DFT results

triclinic Ge8S3Se5 [#1], neutral S_Se defect (site 3 of 4), 32-atom host supercell by r2SCAN+rVV10 => mean radial displacement of the defect's first coordination shell (positive outward) -0.081 Å, maximum host-atom displacement Δr_max 0.090 Å